First-principles data

formula; space group; method; cell volume per atom [Å³/atom]
V₅Na₃O₁₂; Ia3̄d; r2SCAN+U; 11.8